First-principles data

Au6AgSn8 (R-3), (11-20) surface, 8.1 Å film
functional: GGA-PBEsol
remark: doubtful
DOS within ~0.2 eV of E<sub>F</sub>: 0.420 states/eV per atom

Sr<sub>6</sub>N<sub>2</sub>BiSb (Fm-3m, No. 225), neutral vacancy on the nitrogen sublattice (V<sub>N</sub>), 30-atom supercell, referenced to the pure elements
functional: MACE-MPA-0 (machine-learned potential)
formation energy: 2.21 eV

At<sub>2</sub>Br, two-dimensional structure
functional: r2SCAN+D4
electron affinity χ: 4.81 eV

Hf2S (P63/mmc), B substituting for S, 1 in 8
functional: r²SCAN
a-axis length: 3.381 Å
lattice parameter c: 11.67 Å
average nearest-neighbor distance at the 6-coordinate dopant site: 2.473 Å
relative change in volume per atom: -0.671 %

TiNb<sub>2</sub>V<sub>2</sub>B<sub>6</sub> (Cmmm, No. 65), tantalum dopant on a niobium site (Ta<sub>Nb</sub>), site fraction 1/8
functional: r2SCAN+SOC
DOS within ~0.4 eV of E<sub>F</sub>: 0.245 states/eV per atom

SrNbNO2 (Ima2), As substituting for N, 1 in 6
functional: AK13
theoretical widest band gap in the vicinity of the Fermi level: 1.037 eV
theoretical highest occupied to lowest unoccupied eigenvalue gap: 1.037 eV
measured: undoped SrNbNO2 (perovskite): optical gap 1.8 eV

Ti<sub>2</sub>Ge (P31m, No. 157)
functional: r²SCAN
a-axis length: 6.930 Å
lattice parameter c: 3.515 Å

Mg<sub>8</sub>La (I4/mmm, No. 139), (110) surface, thickness t = 13.6 Å
functional: GGA-PBEsol
work function: 3.43 eV

FeCo8 (C2/m)
functional: HISS
magnetization M: 2.01 Bohr magnetons per atom

Ti12CuNi3 (I4/mmm)
functional: HSE
remark: doubtful: it includes the strain energy of another functional's geometry
E<sub>form</sub>: -0.10 eV atom⁻¹

Ga8Te5Se2S (Pm)
functional: rev-vdW-DF2
average volume per atom: 28.4 Å3/atom

NiS<sub>6</sub>F<sub>2</sub> (C2/m, No. 12)
functional: rVV10
remark: not the ground state
average interlayer spacing: 5.406 Å

AuAg<sub>3</sub>In (R3m, No. 160), (11-20) surface, thickness t = 10.4 Å
functional: DFT-LDA
remark: doubtful: it includes the strain energy of another functional's geometry
surface formation energy: 1.16 J/m^2

Mg<sub>14</sub>GaSn (Amm2, No. 38), neutral gallium-on-magnesium antisite defect (Ga<sub>Mg</sub>) (site 2 of 7), 32-atom supercell, referenced to the pure elements
functional: HSE
remark: doubtful: it includes the strain energy of another functional's geometry
formation energy: -0.16 eV

ordered Mg<sub>0.5</sub>Hg<sub>0.5</sub>Te (Pmn2<sub>1</sub>, No. 31), (100) surface, thickness t = 6.9 Å
functional: HSE
theoretical band gap: 2.22 eV

ordered Mg<sub>0.2</sub>Cd<sub>0.4</sub>Hg<sub>0.4</sub>S (Imm2, No. 44)
functional: HSEsol
theoretical minimum direct energy gap: 1.417 eV
direction-averaged hole mass m<sub>h</sub> (harmonic mean): 0.386 m0